Task: estimate the r2SCAN meta-GGA result for a (100) slab of monoclinic CaGa2O4.
Answer: surface energy 1.16 J m⁻²

Task: estimate the r2SCAN meta-GGA result for a (310) slab of Mn in #229.
Answer: surface energy 1.75 J m⁻²

Q: What does r2SCAN meta-GGA give for a (010) slab of Li3MgZn intermetallic in #63?
A: The surface energy is 0.58 J m⁻².

Task: estimate the r2SCAN meta-GGA result for a (131) slab of PrMgGa3 intermetallic in #63.
Answer: surface energy 0.96 J m⁻²

Task: estimate the r²SCAN+rVV10 result for a (001) slab of TmMoO4F in #14.
Answer: surface energy 0.82 J m⁻²

Task: estimate the r2SCAN meta-GGA result for a (001) slab of hafnium titanium carbide (HfTi5C3) in #12.
Answer: surface energy 2.53 J m⁻²

Q: What does r2SCAN meta-GGA give for a (10-1) slab of zinc molybdenum oxide (ZnMo2O7) in #4 (remark: perhaps lowered by a distortion)?
A: The surface energy is 0.23 J m⁻².

Q: What does r2SCAN meta-GGA give for the (11-20) surface of Zr6CuBi2 in P-62m?
A: The surface energy is 1.45 J m⁻².

Q: What does r2SCAN meta-GGA give for a (20-21) slab of ordered Sc1.5Ga0.5N in #194?
A: The surface energy is 1.49 J m⁻².

Task: estimate the r²SCAN+rVV10 result for the (101) surface of Ca2HgZnS4 in I-42m.
Answer: surface energy 0.47 J m⁻²

Task: estimate the r²SCAN+U result for the (101) surface of Sr2NiWO6 in I4/m (remark: may be polar).
Answer: surface energy 1.83 J m⁻²

Q: What does r2SCAN meta-GGA give for a (116) slab of Pd4Cu3Al2 intermetallic in #139?
A: The surface energy is 1.70 J m⁻².

Q: What does r²SCAN+rVV10 give for the (001) surface of Ge2TeS in P21/m?
A: The surface energy is 0.21 J m⁻².

Task: estimate the r2SCAN meta-GGA result for a (101) slab of SrAg8Al4 intermetallic in #139.
Answer: surface energy 0.98 J m⁻²

Q: What does r2SCAN meta-GGA give for the (10-10) surface of Ta2V3Ge in P63/mmc?
A: The surface energy is 2.42 J m⁻².

Task: estimate the r2SCAN meta-GGA result for the (102) surface of SrVO2(PO4) in P21/c.
Answer: surface energy 0.53 J m⁻²